- gaseous GeMe2(NMe2), name: (dimethylamido)dimethylgermanium: G0W0@ωB97X-D3(BJ)//ωB97X-D3(BJ) (remark: not checked against measurements) binding energy of occupied level 19 (counted from the highest, with levels of like energy grouped) 27.4 eV
- gaseous MnCp(CO)(OH2), name: aqua(carbonyl)(cyclopentadienyl)manganese: G0W0@ωB97X-D3(BJ)//ωB97X-D3(BJ) (remark: not checked against measurements; a ground state's spin is unsure) binding energy of occupied level 19 (counted from the highest, with levels of like energy grouped) 17.6 eV, binding energy of occupied level 20 (counted from the highest, with levels of like energy grouped) 17.7 eV, binding energy of occupied level 21 (counted from the highest, with levels of like energy grouped) 17.9 eV, binding energy of occupied level 22 (counted from the highest, with levels of like energy grouped) 20.1 eV, binding energy of occupied level 23 (counted from the highest, with levels of like energy grouped) 22.1 eV, binding energy of occupied level 24 (counted from the highest, with levels of like energy grouped) 26.6 eV
- gaseous Rh(OAc), name: (acetato)rhodium: G0W0@ωB97X-D3(BJ)//ωB97X-D3(BJ) (remark: not checked against measurements) binding energy of occupied level 19 (counted from the highest, with levels of like energy grouped) 32.4 eV
- gaseous MoCp2Cl2, name: dichlorobis(cyclopentadienyl)molybdenum: G0W0@ωB97X-D3(BJ)//ωB97X-D3(BJ) (remark: not checked against measurements) binding energy of occupied level 19 (counted from the highest, with levels of like energy grouped) 22.4 eV, binding energy of occupied level 20 (counted from the highest, with levels of like energy grouped) 23.4 eV, binding energy of occupied level 21 (counted from the highest, with levels of like energy grouped) 27.8 eV
- gaseous Ru(OAc)2, name: bis(acetato)ruthenium: G0W0@ωB97X-D3(BJ)//ωB97X-D3(BJ) (remark: not checked against measurements) binding energy of occupied level 19 (counted from the highest, with levels of like energy grouped) 30.2 eV, binding energy of occupied level 20 (counted from the highest, with levels of like energy grouped) 33.4 eV
- gaseous W(iPr)F5, name: pentafluoro(isopropyl)tungsten: G0W0@ωB97X-D3(BJ)//ωB97X-D3(BJ) (remark: not checked against measurements) binding energy of occupied level 19 (counted from the highest, with levels of like energy grouped) 25.6 eV, binding energy of occupied level 20 (counted from the highest, with levels of like energy grouped) 36.3 eV, binding energy of occupied level 21 (counted from the highest, with levels of like energy grouped) 37.1 eV
- gaseous FeCpCl(CO), name: carbonylchloro(cyclopentadienyl)iron: G0W0@ωB97X-D3(BJ)//ωB97X-D3(BJ) (remark: not checked against measurements; a ground state's spin is unsure) binding energy of occupied level 19 (counted from the highest, with levels of like energy grouped) 14.6 eV, binding energy of occupied level 20 (counted from the highest, with levels of like energy grouped) 16.2 eV, binding energy of occupied level 21 (counted from the highest, with levels of like energy grouped) 16.5 eV, binding energy of occupied level 22 (counted from the highest, with levels of like energy grouped) 18.2 eV, binding energy of occupied level 23 (counted from the highest, with levels of like energy grouped) 18.7 eV, binding energy of occupied level 24 (counted from the highest, with levels of like energy grouped) 19.6 eV
- gaseous Rh(C5Me5)(CO), name: carbonyl(pentamethylcyclopentadienyl)rhodium: G0W0@ωB97X-D3(BJ)//ωB97X-D3(BJ) (remark: not checked against measurements; a ground state's spin is unsure) binding energy of occupied level 19 (counted from the highest, with levels of like energy grouped) 17.7 eV, binding energy of occupied level 20 (counted from the highest, with levels of like energy grouped) 20.1 eV, binding energy of occupied level 21 (counted from the highest, with levels of like energy grouped) 23.0 eV, binding energy of occupied level 22 (counted from the highest, with levels of like energy grouped) 24.4 eV, binding energy of occupied level 23 (counted from the highest, with levels of like energy grouped) 27.0 eV, binding energy of occupied level 24 (counted from the highest, with levels of like energy grouped) 33.2 eV
- gaseous Co(SiCl3)(CO), name: carbonyl(trichlorosilyl)cobalt: G0W0@ωB97X-D3(BJ)//ωB97X-D3(BJ) (remark: not checked against measurements) binding energy of occupied level 19 (counted from the highest, with levels of like energy grouped) 20.7 eV, binding energy of occupied level 20 (counted from the highest, with levels of like energy grouped) 24.4 eV, binding energy of occupied level 21 (counted from the highest, with levels of like energy grouped) 25.4 eV, binding energy of occupied level 22 (counted from the highest, with levels of like energy grouped) 36.8 eV
- gaseous W(C2Me2)(CO)4, name: (2-butyne)tetracarbonyltungsten: G0W0@ωB97X-D3(BJ)//ωB97X-D3(BJ) (remark: not checked against measurements) binding energy of occupied level 19 (counted from the highest, with levels of like energy grouped) 19.1 eV, binding energy of occupied level 20 (counted from the highest, with levels of like energy grouped) 22.0 eV, binding energy of occupied level 21 (counted from the highest, with levels of like energy grouped) 23.8 eV, binding energy of occupied level 22 (counted from the highest, with levels of like energy grouped) 25.2 eV, binding energy of occupied level 23 (counted from the highest, with levels of like energy grouped) 33.9 eV, binding energy of occupied level 24 (counted from the highest, with levels of like energy grouped) 34.7 eV
- gaseous SnH2Ph, name: dihydrido(phenyl)tin: G0W0@ωB97X-D3(BJ)//ωB97X-D3(BJ) (remark: not checked against measurements) binding energy of occupied level 19 (counted from the highest, with levels of like energy grouped) 26.3 eV
- gaseous MnCp(CO)(NCMe), name: (acetonitrile)(carbonyl)(cyclopentadienyl)manganese: G0W0@ωB97X-D3(BJ)//ωB97X-D3(BJ) (remark: not checked against measurements; a ground state's spin is unsure) binding energy of occupied level 19 (counted from the highest, with levels of like energy grouped) 17.5 eV, binding energy of occupied level 20 (counted from the highest, with levels of like energy grouped) 18.1 eV, binding energy of occupied level 21 (counted from the highest, with levels of like energy grouped) 22.0 eV, binding energy of occupied level 22 (counted from the highest, with levels of like energy grouped) 25.6 eV, binding energy of occupied level 23 (counted from the highest, with levels of like energy grouped) 26.4 eV, binding energy of occupied level 24 (counted from the highest, with levels of like energy grouped) 29.6 eV
- gaseous Pt(MeCp)Me, name: methyl(methylcyclopentadienyl)platinum: G0W0@ωB97X-D3(BJ)//ωB97X-D3(BJ) (remark: not checked against measurements; a ground state's spin is unsure) binding energy of occupied level 19 (counted from the highest, with levels of like energy grouped) 24.0 eV, binding energy of occupied level 20 (counted from the highest, with levels of like energy grouped) 27.1 eV